Calculated properties

formula	case	method	result
first transition state in the aqueous oxidation of the Ge-H bond of Ge(GeH3)F2-H (a cluster model of germanium) by peracetic acid	3 further explicit waters, etchant at 1 mol/L, multistep oxidation; at this point: Ge-O forms and H transfer	B3LYP-D4/C-PCM	length of the Ge–H bond to the leaving group 1.532 Å; magnitude of the imaginary vibrational frequency 440 cm-1; bond-forming Ge–O distance 2.248 Å; attack angle relative to the bond to the leaving group 80 °
transition state in the aqueous oxidation of the Ge-H bond of GeH3-H by H2SO5	3 further explicit waters, etchant at 1 mol/L, its parts already together, one-step oxidation; at this point: Ge-O forms, H-O forms, Ge-H breaks, O-O breaks and H transfer	B3LYP-D4/C-PCM	length of the Ge–H bond to the leaving group 1.637 Å; magnitude of the imaginary vibrational frequency 815 cm-1; bond-forming Ge–O distance 3.003 Å; attack angle relative to the bond to the leaving group 7 °
gas-phase proton-transfer reaction GeH2(OCH3)2 + CH3OH → GeH(OCH3)3 + H2	-	ωB97X-D3(BJ)	d(Ge-H) for the reacting bond of reactant 1 1.53 Å; Mayer's bond order for the reacting germanium-hydrogen bond in the first-listed reactant 0.94; Hirshfeld charge of Ge in the first reactant 0.48 e; bond distance d(H–O) (reactant 2, reacting bond) 0.96 Å; H–O Mayer bond order in the second reactant (reacting bond) 0.98